Calculated properties

According to PET-MAD-S 1.6+D3(BJ) (machine-learned potential), orthorhombic AlB₂N₃ (Imm2) ((010) plane strained biaxially by +2%, remaining dimensions unchanged) has an energy relative to the unstrained cell of 13.64 meV/atom and a mean in-plane stress, positive in tension of 14.38 GPa.
According to DFT (PBEsol), rhombohedral P₂YZr (R-3m) has a volume of 19.7 Å³/atom.